CaSiAs2 (space group I-42d) by r²SCAN → E_form -0.7 eV/atom